SbTe [P-3m1]
functional: DFT-r2SCAN
ωp,b: 0.52 eV
Drude plasma frequency for E ∥ c: 0.29 eV
r2SCAN Drude plasma frequency averaged in the layer plane: 0.52 eV

ZnBeO2 [I-42d]
functional: r2SCANh
total (electronic + ionic) dielectric constant: 8.2

In₂Ga₄O₉ [P-3c1]
functional: DFT-r2SCAN
net magnetic moment μ: 0.00 μB/atom

Cu2ZnGeTe4 [I-4], (121) surface
functional: r2SCAN+rVV10
E_surf: 0.55 J m-2

(130)-oriented Sc₆SbSe₄ surface [Cmcm]
functional: DFT-PBEsol
workfunction: 3.28 eV

Ba₂CeAg₂S₅ [C2/m]
functional: r2SCAN+rVV10
net magnetic moment μ: 0.00 μB/atom

NiTi₂O₅ [Cmcm]
functional: DFT-r2SCAN
volume: 11.2 Å³ per atom

AgCdInPo₃ [Cm]
functional: r2SCAN+rVV10
mass per unit volume: 7.19 g/cc
E_coh: 2.59 eV per atom
density of states at the Fermi level: 0.01 per eV per atom

LiCuO [I4/mmm]
functional: DFT-r2SCAN
mass per unit volume: 4.26 g/cc
E_coh: 4.07 eV per atom

Ni2Si [I4/mmm], (111) surface, no spin
functional: DFT-r2SCAN
workfunction: 4.88 eV
experiment: Ni2Si (Pnma): work function = 4.94 eV

ordered Mg₀.₂₅Cd₀.₅Zn₀.₂₅O [Imma]
functional: perturbation theory (r2SCAN)
high-frequency dielectric constant used as input to AMSET: 4.8

gasparite-(La) (lanthanum arsenate)
functional: DFT-HSE06
volume: 13.9 Å³ per atom

YMg₂In₃ [P4/mmm]
functional: DFT-r2SCAN
net magnetic moment μ: 0.00 μB/atom

LiBaB3S6 [Cc]
functional: r2SCAN+rVV10
net magnetic moment μ: 0.00 μB/atom

half-Heusler TiPtGe
functional: r2SCAN+rVV10
highest principal lattice thermal conductivity (LTC) at 300 K from an r2SCAN phonon BTE calculation: 28.88 W/m·K

Sc2BiO [P4/nmm]
functional: DFT-r2SCAN
hyperbolic bandwidth: 0.25 eV
chroma √(a*² + b*²): 3
L* value: 68
a* value: -1
b* (yellowness/blueness): -3
lowest plasma energy Ep over electric-field directions: 0.93 eV

Cs₂Li₂As [P-3m1]
functional: rev-vdW-DF2
net magnetic moment μ: 0.00 μB/atom

FeAlTiO₅ [Cmc2₁]
functional: r2SCAN+U
energetic preference for ferromagnetism over the lowest-lying alternative ordering: -101 meV per magnetic atom

AgCu2TaS4 [P-42m]
functional: DFT-r2SCAN
bulk elastic modulus: 35 GPa

Rh2O3(II)-type iron sesquioxide
functional: r2SCAN+U
E_f: -1.65 eV per atom
experiment: Fe2O3 (trigonal, R-3c): formation enthalpy = -824 kJ/mol

LaSc₄Pd₅ [P4/mmm]
functional: DFT-r2SCAN
electron-phonon resistivity at 300 K: 18.0 μΩ·cm

Bi₃SbO₇ [P-1]
functional: MPB, on r2SCAN with the gap of HSE06
lower wavelength bound of a waveguide's anomalous-dispersion regime: 648 nm

(11-1)-oriented ordered Mg₀.₅Cd₀.₅Te₀.₇₅Se₀.₂₅ surface [C2]
functional: r2SCAN+rVV10
E_surf: 0.44 J m-2

Ce₃Au₂Bi₂Sb [P6₃/mmc]
functional: r2SCAN+rVV10
remark: the magnetic order is undecided
net magnetic moment μ: 0.13 μB/atom